First-principles data

G0W0@r2SCAN run on HfNbO3N (space group P21) finished: calculated Eg^QP (G₀W₀) = 3.73 eV